When the C–Zn complex (C(Si)–Zn(Si)) in diamond cubic Si [Fd-3m, no. 227] (charge -2, C3v symmetry, atom: the defect's C, with 3 Si and 1 Zn as neighbours) is calculated with r²SCAN, the largest eigenvalue of the on-site force-constant matrix (all other atoms held fixed) is 17.5 eV/Å², the on-site force constant along the intermediate principal axis (all other atoms fixed) is 17.2 eV/Å² and the self-force constant along the softest principal axis with the rest of the lattice frozen is 9.49 eV/Å².
We ran r²SCAN on the B–Cl complex (B(Si)–Cl(C)) in 4H-SiC (4H polytype, charge +2, Cs symmetry, atom: the defect's B, with 3 C as neighbours) and found that its largest eigenvalue of the on-site force-constant matrix (all other atoms held fixed) is 22.4 eV/Å², its on-site force constant along the intermediate principal axis (all other atoms fixed) is 21.6 eV/Å² and its self-force constant along the softest principal axis with the rest of the lattice frozen is 13.8 eV/Å².
We ran r²SCAN on C on O's site next to interstitial Cu in alpha-quartz SiO2 [P3221] (charge 0, C1 symmetry, atom: the defect's C, with 2 Si and 1 Cu as neighbours) and found that its largest eigenvalue of the on-site force-constant matrix (all other atoms held fixed) is 50.2 eV/Å², its on-site force constant along the intermediate principal axis (all other atoms fixed) is 23.2 eV/Å² and its self-force constant along the softest principal axis with the rest of the lattice frozen is 7.63 eV/Å².
When Si on Hf's site next to Si on Hf's site in HfO2 [Pca21] (charge 0, C1 symmetry, atom: the defect's Si with the longer distance to its nearest O, with 5 O as neighbours) is calculated with r²SCAN, the largest eigenvalue of the on-site force-constant matrix (all other atoms held fixed) is 27.3 eV/Å², the on-site force constant along the intermediate principal axis (all other atoms fixed) is 22.9 eV/Å² and the self-force constant along the softest principal axis with the rest of the lattice frozen is 18.4 eV/Å².
When the C–Mg complex (C(Al)–Mg(Al)) in α-Al2O3 [R-3c, no. 167] (charge 0, C1 symmetry, atom: the defect's C, with 3 O as neighbours) is calculated with r²SCAN, the largest eigenvalue of the on-site force-constant matrix (all other atoms held fixed) is 73.5 eV/Å², the on-site force constant along the intermediate principal axis (all other atoms fixed) is 62.9 eV/Å² and the self-force constant along the softest principal axis with the rest of the lattice frozen is 22.9 eV/Å².